DFT results

layered hexagonal (held flat) Al0.67Sc0.33N with Ga on 33.3% of the cation sites, stress-free, one quasi-random Sc16Al16Ga16N48 cell by HSE06 on r2SCAN+rVV10 geometries (remark: this method missed its lab check) => computed band gap (counting any defect levels) 2.97 eV
polar o-Hf0.5Zr0.5O2 with 6.25% of the cations replaced by Fe and 1.56% of the O sites left vacant as compensation, no applied stress, one quasirandom Hf15Zr15Fe2O63 supercell, single-domain homogeneous reversal by way of the T phase (P4_2/nmc) by HSE06 on r2SCAN+rVV10 geometries (remark: the tetragonal structure is distorted) => computed band gap (at the transition state) 3.86 eV